Crystal  Symmetry  System  Method  Valence band maximum below the vacuum level [eV]
Ba3Se2Po(10-10) slab  No. 164  film 12.3 angstroms in thickness  optB88-vdW  3.97
BiKS2(10-10) slab  No. 164  film 10.5 angstroms in thickness  r²SCAN  5.14